Simulation summary

Formula  Space group  Case  Method  Remark  Result
Ta4N3  I4/mmm, No. 139  Mn on the Ta site (MnTa), ordered-vacancy NaCl-type structure, most stable of the symmetry-inequivalent sites  r2SCAN meta-GGA  -  Mn Bader charge 0.89 e; Mn site moment, m(Mn) 3.73 Bohr magnetons; relaxation volume -0.7 Å3; closest Mn-N contact 2.22 Å; closest Mn-Ta contact 2.82 Å
interstitial Mn in amorphous HfO2  -  in charge state +2, mean value across supercells  r2SCAN meta-GGA  a learned potential made the glass  Bader charge of Mn at the start of migration 1.47 e; initial-state total magnetic moment for migration 5 Bohr magnetons; shortest interatomic distance to Mn in the initial state of migration 1.97 Å; distortion energy of the amorphous matrix in the initial state of migration 1.81 eV
TaB2  P6/mmm  Mn on Ta's site  r2SCAN meta-GGA  -  Mn Bader charge 1.05 e; Mn site moment, m(Mn) 3.53 Bohr magnetons; relaxation volume -1.3 Å3; closest Mn-B contact 2.41 Å; closest Mn-Ta contact 3.09 Å
molybdenum disilicide  I4/mmm, No. 139  Mn(i) migration  r2SCAN meta-GGA  -  net atomic charge of Mn from Bader analysis, lowest-energy state -1.17 e; m_Mn, lowest-energy state 1.89 Bohr magnetons; relaxation volume in the lowest-energy state 20.4 Å3; shortest Mn-Si distance in the lowest-energy state 2.10 Å; shortest Mn-Mo distance in the lowest-energy state 2.49 Å
interstitial Mn in amorphous InGaZnO4  -  in charge state +3, mean value across supercells  r2SCAN meta-GGA  a learned potential made the glass  Bader charge of Mn at the start of migration 1.78 e; initial-state total magnetic moment for migration 4 Bohr magnetons; shortest interatomic distance to Mn in the initial state of migration 1.87 Å; distortion energy of the amorphous matrix in the initial state of migration 5.19 eV
trimolybdenum silicide  Pm-3n, No. 223  Mn at an interstitial site (Mn(i))  r2SCAN meta-GGA  -  Mn Bader charge -0.37 e; Mn site moment, m(Mn) 0 Bohr magnetons; relaxation volume 17.3 Å3; closest Mn-Mo contact 2.18 Å; closest Mn-Si contact 2.27 Å